{"formula": "am-InGaZnO₄", "case": "O atom (bonded to 2 Ga and 1 Zn; 1.90 Å from the defect) at interstitial H (charge -1; as a hydroxyl; nearest metals Ga at 2.3 Å, Ga at 2.4 Å, Ga at 2.7 Å, Zn at 2.7 Å and Zn at 2.7 Å)", "xc": "HSE06 on r²SCAN geometries", "remark": "such values missed their lab check; a learned potential made the glass; the structure isn't a minimum in HSE06; it may ionize in a larger cell; metals trap two of the electrons, and in HSE06 such forms are almost never as stable as charge +1; includes a lasting rearrangement of the glass; the sign means little, as η is near 1", "quadrupole coupling C_Q of ¹⁷O [MHz]": 5.12}